Computed values

triclinic TaS$_{2}$I$_{2}$ (space group P$\bar{1}$) / r2SCAN+rVV10 / atomic volume: 28.7 Å^3/atom
Cs2PbB6O12 (space group P-3) / r2SCAN+rVV10 / E$_{form}$: -2.33 eV/atom
HfO2: polar orthorhombic HfO2 with 1 N and 3 H added, and 1 O removed, in charge state −1, structure dd8f58 / DFT (r2SCAN) / energy change from the start: -0.32 eV
orthorhombic AcRh (space group Cmcm) / DFT (PBE) / total magnetic moment per atom: 0.00 μB per atom